DFT results

Crystal, Space group, Functional, Remark, Result, measured
ordered Hf0.75Ti0.25O2, No. 38, PBEsol, doubtful, me* 1.41 m0, -
half-Heusler LiMgBi, F-43m, HSE06, -, calculated smallest direct gap 1.092 eV, band gap = 0.4 eV (antifluorite type)
CdSnS2, R3m, PBE0@PBE, -, calculated band gap Eg 0.94 eV, -
wurtzite gallium monoarsenide, No. 186, GFN1-xTB (tight binding), -, "single-crystal elastic constant C44 23.48 GPa; ν (Hill average) 0.272; empirical Vickers hardness estimate 4.458 GPa; polycrystalline P-wave velocity 4.345 km/s; speed of sound (shear waves, polycrystal) 2.432 km/s; θD from the mean sound velocity 279.2 K", "GaAs (F-43m): Poisson's ratio = 0.24, microindentation hardness = 7.5 GPa, longitudinal speed of sound = 5.24 km/s, transverse speed of sound = 3.35 km/s (single crystal, 300 K, piezoelectrically active shear mode), Debye temperature = 345 K"